Calculated properties

layered hexagonal (held flat) AlN with Hf on 4.17% of the cation sites and C on 4.17% of the anion sites (stress-free, one quasi-random Al46Hf2C2N46 cell) was studied in DFT-PBEsol (remark: not checked against measurements), where its lattice constant a equals 3.323 Å and its lattice constant c equals 4.192 Å. Within r²SCAN+rVV10, polar o-Hf0.5Zr0.5O2 with 18.8% of the cations replaced by Al and 4.69% of the O sites left vacant as compensation (relaxed lattice parameters and positions (zero stress), one Hf13Zr13Al6O61 SQS, no configurational averaging) (remark: not checked against measurements) is found to have a lattice constant a of 5.183 Å, a lattice constant b of 4.972 Å and a lattice constant c of 5.062 Å. Within DFT (LDA), rutile-structured TiO2 with In-for-Ti and F-for-O substitutions (1 and 1, respectively, per 8-f.u. supercell) (lowest-energy config. found, stress = 0, SG Cm, ideal rutile axes, a ≤ b) (remark: not checked against measurements) is found to have a lattice constant a of 4.600 Å, a lattice constant b of 4.600 Å, a lattice constant c of 2.972 Å, a volume per formula unit of 31.43 Å³ and a largest deviation of a cell angle from 90° of 1.2 degrees. Within DFT (LDA), CaZrO3 with the perovskite structure (orthorhombic Pnma film, (001) epitaxy, isotropic in-plane strain 0%, pseudocubic axes b ≥ a) (remark: not checked against measurements) is found to have a lattice constant a of 3.954 Å, a lattice constant b of 3.954 Å, a lattice constant c of 3.959 Å, a volume per formula unit of 61.86 Å³, a mean bond angle at the anions that join octahedra of 144.0 degrees and a largest deviation of a cell angle from 90° of 2.1 degrees.